When HfZrO4 (space group I41/a) is calculated with BLYP, the ΔH_mix relative to ZrO2 (P42/nmc) and HfO2 (P42/nmc) is 0.466 meV atom⁻¹.